With r2SCAN+D3(BJ), we obtain for GaSBr [C2/m] (remark: without LO-TO splitting) a highest optical phonon frequency at Γ of 363 cm^-1. With r2SCAN, we obtain for AgIn2PSe2 [I-4m2] (-1% biaxial strain in the (001) plane) a cell volume per atom of 27.1 Å³ per atom. With LDA, we obtain for NaSrAs [F-43m] a computed bandgap energy of 1.30 eV. With LDA, we obtain for ZrSe2 [R-3m] (at 3 GPa) a cell volume per atom of 23.2 Å³ per atom. With HLE17, we obtain for ScBiO4 [Cmmm] a computed bandgap energy of 0.45 eV. Calculations on W2SnSe5Te [Cm] with r2SCAN+rVV10 yield a computed bandgap energy of 0.30 eV. Calculations on Ir2Si3 [P6_3/mmc] with r2SCAN yield a cell volume per atom of 15.2 Å³ per atom. With r2SCAN+D3(BJ), we obtain for Bi2Sb2S3Se3 [R3m] a min. optical phonon freq. at Γ (imag. as negative) of 16.31 cm^-1. Calculations on Zn3SeC3 [P-6m2] with HISS yield a min. optical phonon freq. at Γ (imag. as negative) of -511.0 cm^-1. Calculations on InAlN2 [R3m] with PBEsol+D3 yield a cell volume per atom of 12.9 Å³ per atom. With PBEsol, we obtain for Pb3CdSe2Te2 [R3m] a heat of formation of -0.42 eV atom⁻¹. With DSH, we obtain for Cd2InGa3O8 [R-3m] a computed bandgap energy of 4.09 eV. With rSCAN, we obtain for barium zincate [Cmcm] (under biaxial strain of +1% in the (010) plane) a computed minimum direct band gap of 2.757 eV. Calculations on Rb2KTeH [P4/mmm] with SevenNet-l3i5 (machine-learned potential) yield a min. optical phonon freq. at Γ (imag. as negative) of 33.07 cm^-1. Calculations on Tl2Ga2STe3 [P3m1] with rVV10 (remark: without LO-TO splitting) yield a highest optical phonon frequency at Γ of 254 cm^-1. Calculations on Pb3MgSe2Te2 [R3m] (in the unit cell of Pb3CdSe2Te2) with PBEsol yield an avg. NN distance rNN of 3.015 angstrom and an average nearest-neighbor distance at the 6-coordinate Mg site of 2.928 angstrom. Calculations on In2AlP2N [P3m1] with r2SCAN yield a ρ of 4.528 g/cm^3, an avg. NN distance rNN of 2.312 angstrom, a lattice parameter a of 3.821 angstrom, a lattice constant c of 9.644 angstrom and an average nearest-neighbor distance at the 4-coordinate N site of 2.235 angstrom. Calculations on B3As2Sb [Imm2] (under biaxial strain of -2.4% in the (010) plane) with r2SCAN yield a min. optical phonon freq. at Γ (imag. as negative) of 148.4 cm^-1, a mean κ_lat (T = 300 K) of 314.4 W/m-K and an isotropic average of the lattice thermal conductivity tensor at 300 K in the absence of isotopic disorder of 386.2 W/m-K. Calculations on TaVSn [Imma] with PBEsol yield a cell volume per atom of 17.1 Å³ per atom. With HSE12, we obtain for BaLaZn2In2 [P-3m1] an incompressibility of 41 GPa. With PBEsol, we obtain for ScRhPt2 [P4/mmm] (uniaxial strain ∥ [100]: +2%) a D(E) averaged from about 0.2 eV below to about 0.2 eV above EF of 0.826 states/eV per atom, a mean carrier speed at the Fermi energy of 4.244 10⁵ m/s, an elastic strain energy of 4.147 meV/atom and an axial stress under uniaxial loading (tensile positive) of 4.473 GPa. With MACE-MPA-0+D3(BJ) (machine-learned potential), we obtain for Te2As2Se [R-3m] (remark: without LO-TO splitting) a highest optical phonon frequency at Γ of 217 cm^-1. Calculations on AlIn3N4 [P-43m] with r2SCAN yield a cell volume per atom of 14.1 Å³ per atom. Calculations on ZnTl2SnP4 [I-42m] with HSE06 yield a heat of formation of -0.04 eV atom⁻¹.